Relaxed structures from a DFT study of the step Ti(NMe2)4 → Ti(NMe2)3* + NMe2* on Ru(0001), with a quarter layer of O in hcp hollows (2×2)

They can include metastable forms, forms that only their symmetry keeps from distorting, and reference structures, such as a clean host or a free molecule. Many lattices were held, and may come from another functional. Learned potentials proposed many of the starting structures, and made any amorphous part.

A slab (8 C, 24 H, 4 N, 4 O, 64 Ru and 1 Ti atoms), relaxed in r2SCAN+rVV10 with the first 32 atoms held:
105
Lattice="10.788 0 0 -5.394 9.3427 0 0 0 22" pbc="T T F"
Ru 0 1.557 4.75
Ru 2.697 1.557 4.75
Ru 5.394 1.557 4.75
Ru 8.091 1.557 4.75
Ru -1.348 3.893 4.75
Ru 1.348 3.893 4.75
Ru 4.045 3.893 4.75
Ru 6.743 3.893 4.75
Ru -2.697 6.228 4.75
Ru 0 6.228 4.75
Ru 2.697 6.228 4.75
Ru 5.394 6.228 4.75
Ru -4.045 8.564 4.75
Ru -1.348 8.564 4.75
Ru 1.348 8.564 4.75
Ru 4.045 8.564 4.75
Ru 1.348 0.779 6.876
Ru 4.045 0.779 6.876
Ru 6.743 0.779 6.876
Ru 9.44 0.779 6.876
Ru 0 3.114 6.876
Ru 2.697 3.114 6.876
Ru 5.394 3.114 6.876
Ru 8.091 3.114 6.876
Ru -1.348 5.45 6.876
Ru 1.348 5.45 6.876
Ru 4.045 5.45 6.876
Ru 6.743 5.45 6.876
Ru -2.697 7.786 6.876
Ru 0 7.786 6.876
Ru 2.697 7.786 6.876
Ru 5.394 7.786 6.876
Ru 2.693 1.524 9.006
Ru 8.089 1.536 9.031
Ru -0.001 1.552 8.968
Ru 5.393 1.561 8.989
Ru -1.338 3.891 9.014
Ru 1.319 3.908 9.019
Ru 4.064 3.911 9.018
Ru 6.72 3.899 8.957
Ru -2.712 6.227 9.006
Ru 0.015 6.22 9.011
Ru 2.708 6.23 8.97
Ru 5.409 6.185 9.008
Ru -4.02 8.583 8.981
Ru -1.355 8.583 8.99
Ru 1.36 8.58 9.024
Ru 4.011 8.587 9.009
Ru 2.705 3.111 11.02
Ru 8.077 3.142 11.045
Ru -1.266 5.43 11.034
Ru -0.036 7.763 11.021
Ru 5.404 7.779 10.973
Ru 3.915 0.715 11.077
Ru 9.378 0.741 11.095
Ru 1.417 0.752 11.094
Ru -0.009 3.198 11.109
Ru 5.37 3.248 11.096
Ru 1.27 5.405 11.116
Ru 4.073 5.418 11.102
Ru -2.727 7.79 11.107
Ru 2.705 7.846 11.09
Ru 6.838 0.674 11.337
Ru 6.728 5.513 11.279
O 0.021 1.559 12.275
O 5.228 1.599 12.29
O 2.681 6.228 12.296
O 6.904 3.823 12.598
N -3.451 6.838 12.843
H 5.459 7.937 12.995
H -1.687 5.736 13.312
H 3.002 3.013 13.417
N 7.004 0.402 13.532
C 6.288 7.511 13.609
H 0.834 7.771 13.708
H -0.399 9.057 13.661
H 9.091 0.666 13.763
Ti 6.426 2.419 13.778
C -2.517 6.258 13.812
H 3.147 8.317 13.831
H 3.423 1.397 14.031
H -1.552 3.229 13.989
C 0.598 8.801 14.028
C 8.289 0.01 14.108
H -4.086 8.368 14.159
C 3.437 2.456 14.294
H 5.807 6.814 14.308
H 4.254 4.967 14.419
H -2.083 7.051 14.437
H -3.031 5.529 14.453
N 4.756 2.922 14.615
H 2.739 2.627 15.127
C -1.778 3.089 15.052
C 4.705 4.274 15.15
H 0.58 8.808 15.13
H 8.238 0.068 15.205
N 7.608 2.784 15.258
H -1.127 2.282 15.424
H 5.71 4.628 15.395
H -1.489 4.01 15.585
H 4.094 4.311 16.064
C 7.307 2.577 16.656
H 6.243 2.377 16.793
H 7.877 1.731 17.075
H 7.575 3.464 17.255

A slab (8 C, 24 H, 4 N, 4 O, 64 Ru and 1 Ti atoms), relaxed in rev-vdW-DF2 with the first 32 atoms held:
105
Lattice="10.788 0 0 -5.394 9.3427 0 0 0 22" pbc="T T F"
Ru 0 1.557 4.75
Ru 2.697 1.557 4.75
Ru 5.394 1.557 4.75
Ru 8.091 1.557 4.75
Ru -1.348 3.893 4.75
Ru 1.348 3.893 4.75
Ru 4.045 3.893 4.75
Ru 6.743 3.893 4.75
Ru -2.697 6.228 4.75
Ru 0 6.228 4.75
Ru 2.697 6.228 4.75
Ru 5.394 6.228 4.75
Ru -4.045 8.564 4.75
Ru -1.348 8.564 4.75
Ru 1.348 8.564 4.75
Ru 4.045 8.564 4.75
Ru 1.348 0.779 6.876
Ru 4.045 0.779 6.876
Ru 6.743 0.779 6.876
Ru 9.44 0.779 6.876
Ru 0 3.114 6.876
Ru 2.697 3.114 6.876
Ru 5.394 3.114 6.876
Ru 8.091 3.114 6.876
Ru -1.348 5.45 6.876
Ru 1.348 5.45 6.876
Ru 4.045 5.45 6.876
Ru 6.743 5.45 6.876
Ru -2.697 7.786 6.876
Ru 0 7.786 6.876
Ru 2.697 7.786 6.876
Ru 5.394 7.786 6.876
Ru 2.691 1.529 9.01
Ru 8.087 1.538 9.039
Ru 0 1.552 8.974
Ru 5.396 1.56 8.998
Ru -1.341 3.89 9.019
Ru 1.323 3.906 9.025
Ru 4.062 3.91 9.024
Ru 6.724 3.899 8.968
Ru -2.711 6.226 9.014
Ru 0.013 6.223 9.016
Ru 2.708 6.228 8.977
Ru 5.408 6.188 9.015
Ru -4.023 8.582 8.988
Ru -1.353 8.58 8.995
Ru 1.357 8.58 9.031
Ru 4.014 8.585 9.015
Ru 2.703 3.113 11.038
Ru -1.267 5.431 11.047
Ru -0.037 7.764 11.037
Ru 5.403 7.781 10.99
Ru 3.924 0.72 11.084
Ru 9.381 0.744 11.106
Ru 1.413 0.757 11.105
Ru 8.083 3.139 11.064
Ru -0.009 3.191 11.121
Ru 5.37 3.24 11.11
Ru 1.277 5.411 11.129
Ru 4.072 5.418 11.116
Ru -2.723 7.789 11.115
Ru 2.706 7.842 11.102
Ru 6.734 5.516 11.289
Ru 6.835 0.674 11.36
O 0.019 1.556 12.307
O 5.218 1.595 12.322
O 2.685 6.229 12.327
O 6.916 3.835 12.612
N -3.447 6.849 12.862
H 5.445 7.94 13.006
H -1.665 5.757 13.326
H 2.998 2.983 13.432
N 7 0.391 13.562
C 6.288 7.527 13.628
H 0.814 7.756 13.74
H -0.419 9.06 13.695
H 9.1 0.646 13.794
Ti 6.434 2.422 13.799
C -2.503 6.277 13.833
H 3.141 8.288 13.855
H -1.535 3.24 14.011
H 3.429 1.376 14.098
C 0.584 8.796 14.062
C 2.894 9.331 14.138
H -4.087 8.402 14.168
C 3.437 2.45 14.335
H 5.812 6.831 14.343
H 4.236 4.987 14.457
H -3.015 5.543 14.484
H -2.069 7.082 14.459
N 4.757 2.934 14.645
C -1.762 3.093 15.082
H 8.234 0.04 15.244
H 2.73 2.642 15.168
C 4.7 4.288 15.188
H 0.569 8.806 15.173
N 7.621 2.783 15.289
H 5.71 4.65 15.432
H -1.102 2.279 15.451
H -1.471 4.018 15.625
H 4.087 4.317 16.112
C 7.32 2.568 16.69
H 6.249 2.355 16.827
H 7.901 1.717 17.11
H 7.583 3.461 17.298

A slab (8 C, 24 H, 4 N, 4 O, 64 Ru and 1 Ti atoms), relaxed in PBEsol with the first 32 atoms held:
105
Lattice="10.788 0 0 -5.394 9.3427 0 0 0 22" pbc="T T F"
Ru 0 1.557 4.75
Ru 2.697 1.557 4.75
Ru 5.394 1.557 4.75
Ru 8.091 1.557 4.75
Ru -1.348 3.893 4.75
Ru 1.348 3.893 4.75
Ru 4.045 3.893 4.75
Ru 6.743 3.893 4.75
Ru -2.697 6.228 4.75
Ru 0 6.228 4.75
Ru 2.697 6.228 4.75
Ru 5.394 6.228 4.75
Ru -4.045 8.564 4.75
Ru -1.348 8.564 4.75
Ru 1.348 8.564 4.75
Ru 4.045 8.564 4.75
Ru 1.348 0.779 6.876
Ru 4.045 0.779 6.876
Ru 6.743 0.779 6.876
Ru 9.44 0.779 6.876
Ru 0 3.114 6.876
Ru 2.697 3.114 6.876
Ru 5.394 3.114 6.876
Ru 8.091 3.114 6.876
Ru -1.348 5.45 6.876
Ru 1.348 5.45 6.876
Ru 4.045 5.45 6.876
Ru 6.743 5.45 6.876
Ru -2.697 7.786 6.876
Ru 0 7.786 6.876
Ru 2.697 7.786 6.876
Ru 5.394 7.786 6.876
Ru 0 1.553 8.95
Ru 6.722 3.899 8.942
Ru 2.69 1.526 8.984
Ru 8.089 1.537 9.013
Ru 5.394 1.562 8.972
Ru -1.339 3.891 8.994
Ru 1.323 3.906 9.001
Ru 4.064 3.909 8.996
Ru -2.71 6.224 8.985
Ru 0.012 6.223 8.99
Ru 2.708 6.231 8.952
Ru 5.407 6.188 8.989
Ru -4.022 8.583 8.963
Ru -1.354 8.581 8.97
Ru 1.359 8.581 9.005
Ru 4.014 8.586 8.992
Ru 3.915 0.715 11.033
Ru 2.708 3.111 11
Ru 8.083 3.142 11.017
Ru -1.263 5.43 11.002
Ru -0.036 7.762 10.992
Ru 5.404 7.781 10.95
Ru 9.381 0.744 11.061
Ru 1.411 0.756 11.054
Ru -0.009 3.195 11.07
Ru 5.372 3.245 11.057
Ru 1.274 5.411 11.073
Ru 4.067 5.423 11.061
Ru -2.729 7.788 11.059
Ru 2.705 7.847 11.055
Ru 6.735 5.515 11.214
Ru 6.832 0.681 11.289
O 0.02 1.562 12.229
O 5.215 1.591 12.239
O 2.681 6.229 12.246
O 6.906 3.849 12.528
N -3.463 6.836 12.772
H 5.414 7.938 12.903
H 3.046 3.105 13.131
H -1.681 5.76 13.243
N 6.982 0.405 13.455
C 6.263 7.497 13.519
H 0.8 7.77 13.56
H -0.433 9.081 13.591
H 9.07 0.696 13.698
Ti 6.409 2.425 13.681
C -2.539 6.263 13.746
H 3.136 8.327 13.746
H 3.34 1.479 13.846
C 0.579 8.802 13.931
C 8.261 0.023 14.035
H -1.619 3.278 14.03
C 3.403 2.551 14.09
H -4.125 8.364 14.083
H 5.768 6.787 14.212
H 4.307 5.043 14.381
H -3.054 5.509 14.376
H -2.124 7.062 14.393
N 4.704 2.963 14.483
H 2.636 2.808 14.847
H 0.583 8.761 15.043
H 8.198 0.07 15.144
C 8.904 3.087 15.089
C 4.674 4.276 15.1
N 7.507 2.748 15.234
H 5.682 4.566 15.443
H -1.222 2.267 15.45
H -1.623 3.995 15.677
H 3.987 4.289 15.973
C 7.164 2.46 16.603
H 6.085 2.248 16.697
H 7.728 1.583 16.997
H 7.413 3.316 17.27
